Within GGA-PBEsol, the (100) surface of tetragonal LaC2 [I4/mmm] (3.9 Å film) is found to have a specific surface energy of 1.01 J/m².

Within r2SCANh, Sb at the S position (Sb_S) in Ga1 In3 S1 Se3 [P3m1, No. 156] (at a (0001) biaxial strain of -3% (ordered structure's axes), site fraction 1/4) (remark: doubtful) is found to have a total spin magnetic moment of the cell of 0.500 Bohr magnetons and a maximum spin magnetic moment on a single atom of 0.090 Bohr magnetons.